Computed values

[PBEsol on r2SCAN geometries] Al3Sc (Pm-3m), K on Al's site, rich limits set by the pure elements or spontaneous vacancies, ignoring other compounds (remark: not checked against measurements): defect formation energy of dissolved K, Al-rich chemical potentials, bulk K reference = 4.12 eV, defect formation energy of dissolved K, Sc-rich chemical potentials, bulk K reference = 3.49 eV
[r2SCAN] amorphous oxide with a metal composition of In:Ga:Zn = 3:1:1, O atom (bonded to 1 In, 1 Ga and 1 Zn; 2.97 Å from the defect) at an O vacancy holding one H (charge -1; as H on metal; the missing O was bonded to 4 In; nearest metals In at 2.2 Å, In at 2.3 Å, In at 2.5 Å, In at 2.6 Å and Ga at 3.5 Å) (remark: not checked against measurements; a learned potential made the glass; it may ionize in a larger cell; metals trap two of the electrons, and in HSE06 such forms are almost never as stable as charge +1; without the cell's charged background, about 0.2 eV higher per unit of positive charge; with the core hole its sign may differ): ΔEB(O 1s, initial state) with respect to the pristine-film O average = 0.07 eV, initial-state O 1s core-level shift (CLS) from the same atom's binding energy in the pristine structure = 0.33 eV
[RPBE//r2SCAN+rVV10] initially bare Mo(211), after adsorbing 1.0 S per nm², 0.97 nm² cell (remark: r2SCAN+rVV10 missed its lab check on level shifts; r2SCAN+rVV10's magnetism here may be an artefact): WF = 4.00 eV, work function change relative to the unmodified surface = 0.07 eV
[r2SCAN] amorphous In-Ga oxide (In:Ga = 1:2), O atom (neighbours Ga at 1.84 Å (which has 4 O), Ga at 1.87 Å (5 O), Ga at 1.89 Å (6 O)), defect-free, quenched sample 6 (remark: not checked against measurements; a learned potential made the glass): ΔEB(O 1s, initial state) with respect to the pristine-film O average = -0.58 eV
[r2SCAN] Ga-Zn-O in the amorphous phase (Ga:Zn at. ratio 5:1), O atom (bonded to 2 Ga and 1 Zn; 3.24 Å from the defect) at interstitial H (charge -1; as H on metal; nearest metals Ga at 1.5 Å, Ga at 2.7 Å, Ga at 2.8 Å, Ga at 3.2 Å and Zn at 3.4 Å) (remark: not checked against measurements; a learned potential made the glass; usually not the lowest form at this charge; without the cell's charged background, about 0.2 eV higher per unit of positive charge; with the core hole its sign may differ): ΔEB(O 1s, initial state) with respect to the pristine-film O average = -0.28 eV, initial-state O 1s core-level shift (CLS) from the same atom's binding energy in the pristine structure = -0.09 eV
[HSE06 at r2SCAN's lattice] ZrSiO4 (I41/amd), vacancy of Zr next to interstitial H, charge -1, C1 symmetry, local vibrational mode: the 3rd highest of 3, in a phonon gap (remark: its lab check passed, but had no case like this; may lie within the host's longitudinal optical band): harmonic vibrational frequency = 728 cm^-1
[HSE06] α-Al2O3 (R-3c, No. 167), Pd(Al), charge -2, spin 1/2, about C1 symmetry, nucleus: O with 3 Al at 1.75 to 1.87 Å and 1 Pd at 2.13 Å, 2.13 Å from the atom with the most spin: l = 1 component of the spin population in the atom's PAW sphere = 0.011 electrons
[G0W0@ωB97X-D3(BJ)//ωB97X-D3(BJ)] gaseous BMe2(Me-amd), name: (N,N'-dimethylacetamidinato)dimethylborane (remark: not checked against measurements): negative of the energy of occupied level 24 relative to vacuum, counted from the highest, degenerate levels grouped = 30.1 eV
[transition-state theory with Eckart tunneling on ωB97M-V//ωB97X-D3(BJ)] gas-phase oxidative addition Ru(Me-amd)2(CO) + HI → RuH(Me-amd)2I(CO), Me-amd: N,N'-dimethylacetamidinate (remark: this method missed its lab check on rates; in ωB97M-V at 300 °C it's limited by collisions, so only an upper bound; overstated, as the saddle lies below the reactants; may be far slower at low pressure): common logarithm of the high-pressure limiting rate coefficient in cm³ molecule⁻¹ s⁻¹ at 100 °C = -9.6, common logarithm of the high-pressure limiting rate coefficient in cm³ molecule⁻¹ s⁻¹ at 200 °C = -9.6, common logarithm of the high-pressure limiting rate coefficient in cm³ molecule⁻¹ s⁻¹ at 300 °C = -9.7, common logarithm of the high-pressure limiting rate coefficient in cm³ molecule⁻¹ s⁻¹ at 400 °C = -10.0
[PBEsol on HSE06 geometries] 4H-CSi, Nb(Si), 4H polytype, charge 0, spin 1/2, on the quasi-cubic site of Si, about C1 symmetry, nucleus: Nb with 4 C at 2.02 to 2.12 Å, part of the defect and with the most spin (remark: transition-metal guests' couplings missed their lab check; not fully relaxed; the orbital term is left out, and may be large): dipolar ⁹³Nb hyperfine coupling T (A∥ = A_iso + 2T) = -62.4 MHz
[r2SCAN-D4/SMD//B3LYP-D4] aqueous-phase reaction between HF and SiF3(CH2F) forming CH3F and SiF4, undissociated species, c = 1 mol/L, pure H2O as implicit solvent only (remark: checked against only a few measurements; the continuum hydrates HF too weakly): reaction free energy at 25 °C = -140.4 kJ/mol
[r2SCAN+rVV10] amorphous Nb2O5, one triplet O2 molecule, at one cell's lowest site, centred 1.17 Å from the nearest atom of the undisturbed glass, closest contact O to O 2.67 Å, at rest (remark: a learned potential made the glass; bonds of the glass change; the search can miss sites where the gas takes an electron or reacts; counted from a lower form of the glass): atoms-in-molecules (AIM) net molecular charge = -0.06 e, ratio of the molecule's spin magnetic moment to its gas-phase value = 0.97, molecular bond distance d_mol = 1.226 Å, largest shift in position of a host atom = 2.61 Å, E_strain (glass) = 0.06 eV
[r2SCAN] amorphous In-Ga oxide (In:Ga = 2:1), O atom (bonded to 3 In; 2.70 Å from the defect) at interstitial H (charge -1; as a hydroxyl; nearest metals In at 2.6 Å, In at 2.8 Å, In at 2.8 Å, In at 2.8 Å and Ga at 2.8 Å) (remark: such values missed their lab check; a learned potential made the glass; metals trap two of the electrons, and in HSE06 such forms are almost never as stable as charge +1; includes a lasting rearrangement of the glass): electric quadrupole coupling constant C_Q of the O-17 nucleus = 5.52 MHz, EFG tensor asymmetry = 0.55
[LC-ωPBE-D3(BJ)/SMD//B3LYP-D4] Si-N cleavage reaction in the SiN_x wet etch by aqueous HF (model cluster Si(OH)3-NHSiH3), 1 extra explicit H2O, etchant concentration 1 mol/L, stepwise via adduct (remark: this method missed its lab check; ωB97M-V's Si-N barriers are far below those from measured etch rates): maximum Gibbs energy rise from the reactants or any minimum to a later transition state at 25 °C = 63.3 kJ/mol, base-10 logarithm of the per-bond Eyring rate in s⁻¹ at 25 °C and an etchant concentration of 1 mol L⁻¹ = 1.7
[DD-RSH-CAM] ordered Ga0.5Al0.5Sb (P-4m2, No. 115), Ta(Al), ordered alloy: maximum stable charge state = 1 e, lowest charge state that is stable = 0.00 e
[r2SCAN] In-Zn-O in the amorphous phase (In:Zn at. ratio 1:5), Zn atom (neighbours O at 1.95, 1.96, 1.99 and 2.05 Å; nearest metal Zn at 2.82 Å; 4.84 Å from the defect) at an O vacancy with one H 3.3 Å away (charge 0; as H on metal; the missing O was bonded to 4 Zn; the metals nearest to the vacant site are In at 1.8 Å, Zn at 2.0 Å, Zn at 2.1 Å, In at 2.5 Å and Zn at 3.4 Å) (remark: a learned potential made the glass; it may ionize in a larger cell; this form is never the stable one in HSE06): s-channel spin population in the atom's projector augmented-wave sphere = 0.003 electrons, p contribution to the atom's net spin in its projector augmented-wave (PAW) sphere = 0.003 electrons, local d spin magnetization in the PAW sphere = 0.002 electrons
[HSE06] monoclinic HfO2 (P21/c), C on O's site next to Sn on Hf's site, charge +1, spin 1/2, on the O site with 3 Hf at a mean 2.08 Å, about C1 symmetry, nucleus: Hf with 6 O at 2.04 to 2.17 Å and 1 C at 2.33 Å, 2.33 Å from the atom with the most spin (remark: this charge is never the stable one; the isotropic part lacks core polarization): ¹⁷⁷Hf A-tensor eigenvalue of smallest magnitude = -3.56 MHz, ¹⁷⁷Hf principal hyperfine coupling constant (middle by magnitude) = -6.14 MHz, ¹⁷⁷Hf HFC principal value Aii (greatest in magnitude) = 26.1 MHz
[r2SCAN ΔSCF on HSE06 geometries] amorphous Al2O3 on amorphous InGa3Zn2O8, O atom (bonded to 1 H at 1.00 Å, 1 Ga at 1.84 Å and 1 Zn at 2.02 Å; bonded to the added H; 0.7 Å into the amorphous InGa3Zn2O8 from the interface) at N on O's site with added H (charge +4; spin moment 2 μB; 0.4 Å into the amorphous InGa3Zn2O8 from the interface) in a stack (remark: atoms' shifts narrowly missed their lab check; one small model of the interface; the mean of any spin-split line; includes a wider rearrangement of the stack; an unsure alignment): O 1s core-level shift with respect to the mean binding energy in the interior of a-InGa3Zn2O8 without the defect = 1.80 eV
[a collision-limit estimate on ωB97M-V//PBE0-D3(BJ)] gas-phase reaction WOF4(AsH3) → WOF4 + AsH3 (remark: not checked against measurements; at the collision or kT/h limit): common logarithm of an upper bound on the high-pressure-limit rate constant in s⁻¹ at 200 °C = 13.0
[r2SCAN-D4/SMD//B3LYP-D4] H3PO4-induced Si–O bond scission in Si(CH3)(OH)2–OSiH3 (low-k OSG cluster model) in water, 1 extra explicit H2O, etchant concentration 1 mol/L, stepwise via adduct (remark: this method missed its lab check): ΔGRC relative to isolated reactants (T = 25 °C) = 8.5 kJ/mol, Gibbs energy of activation for TS1 measured from the separated reactants (Si-O formation and H transfer, 25 °C) = 87.9 kJ/mol, ΔG(separated reactants → intermediate adduct) at 25 °C = 61.6 kJ/mol, relative free energy of TS2 at 25 °C (Si-O cleavage, separated reactants taken as zero) = 65.0 kJ/mol, product-complex free energy at 25 °C, referenced to the free reactants = 11.8 kJ/mol
[r2SCAN] SiGe (F-43m) with Tl replacing 1.56% of the Si atoms (3.7×10²⁰ cm⁻³), ordered alloy, neutral dopants in a periodic supercell, undoped r2SCAN lattice parameters (remark: not checked against measurements): change in the hole Fermi energy due to spin-orbit coupling (measured down from the valence band edge, rigid-band undoped host, same hole count) = 0.053 eV
[HISS] vacant N site near the interface of SiO2 on both polar faces of Al0.25Ga0.75N, 0.7 Å into the Al0.25Ga0.75N from interface 2, the N face, (000-1), of Al0.25Ga0.75N against SiO2, at a site bonded to 1 Al + 2 Ga + 1 Si, Fermi level at the VBM of Al0.25Ga0.75N, against N2 molecules (remark: one site in one model; the defect moves or rebonds away from this site; includes a wider rearrangement of the stack; not checked against measurements): ΔHf (q = +3) = -3.67 eV
[rev-vdW-DF2] Nb(CH3)3Cl2 adsorbed on Si-terminated NbSi2(10-12) precovered with 16.9 Nb per nm², 1.53 nm² cell (remark: the surface itself rearranges; the layer rearranges into a lower form than its reference; an adsorbed state may be short-lived; it may split as it lands; the layer is metastable): sum of net atomic Bader charges over the adsorbate = -1.48 e, adsorption-induced work function shift Δφ = 0.25 eV, largest harmonic frequency of the adsorbed species = 3060 cm^-1
[r2SCAN with semicore states] In-Zn-O in the amorphous phase (In:Zn at. ratio 2:1), O atom (bonded to 1 In and 2 Zn at 1.90 to 2.19 Å), pristine, quenched model 7 (remark: such values missed their lab check; a learned potential made the glass): electric quadrupole coupling constant C_Q of the O-17 nucleus = -2.05 MHz